Compound & Symmetry & Case & measured & Functional & Remark & Result \\
\hline
ScNiZn3 & Pm-3m, no. 221 & - & - & r2SCAN & - & mean density of states in a window of roughly ±0.4 eV centred on E_F 0.523 states/eV per atom \\
Mg4Hf4Cu3AgZn4 & P-43m, no. 215 & - & - & PBEsol & - & mixing energy relative to MgHfCuZn and MgHfAgZn in the F-43m structure 1.048 meV per atom \\
ilmenite-type ZnSiO3 & R-3, no. 148 & Fe_Si, 1 out of 8 & - & PBEsol+SOC & - & net spin magnetisation per cell 2 μ_B; largest local magnetic moment (spin contribution) 1.704 μ_B; maximum absolute site-resolved orbital moment m_orb 0.005 μ_B \\
Y3GaSi3 & Imm2, no. 44 & Ga_Si^{×} (3-fold site), 35-atom cell, chemical potentials of the pure elements & - & PET-OMAD-S (machine-learned potential) & - & defect formation energy 0.14 eV \\
Cs2As3 & Fmmm, no. 69 & - & - & HSE06 & - & calculated bandgap 1.01 eV \\
Ta2V3Ni & R-3m & Mo substituting for Ta, 1 in 8 & - & r2SCAN & doubtful: it includes the strain energy of another functional's geometry & substitution energy 0.45 eV \\
Ca2Pd2Bi & C2/c, no. 15 & (010) facet, slab thickness = 11.3 Å & - & vdW-DF & - & mean density of states in a window of roughly ±0.2 eV centred on E_F 0.411 states/eV per atom \\
MgV2O4 & R3m & Au substituting for Mg (4-fold site), 1 in 4 & - & r2SCAN & - & mean density of states in a window of roughly ±0.4 eV centred on E_F 0.353 states/eV per atom; spin polarisation near the Fermi level 99.99 %; net spin magnetisation per cell 15 μ_B; largest local magnetic moment (spin contribution) 1.671 μ_B \\
NaLiZnO2 & P3m1, no. 156 & Mg_Na, 1 out of 9 & - & optB88-vdW & - & calculated widest band gap in the vicinity of the Fermi level 1.708 eV; calculated occupied-unoccupied gap 0.000 eV \\
V4W5 & I4/mmm, no. 139 & (100) facet, slab thickness = 9.2 Å & - & r2SCAN & - & E_vac − E_F 3.67 eV \\
scheelite-type YVO4 & - & - & YVO4 (I41/amd): band gap = 3.5 eV & r2SCAN & - & calculated bandgap 3.12 eV \\
Pd2NiTe6 & P-31m, no. 162 & (10-10) facet, slab thickness = 11.9 Å & - & r2SCAN & doubtful & mean density of states in a window of roughly ±0.2 eV centred on E_F 0.483 states/eV per atom \\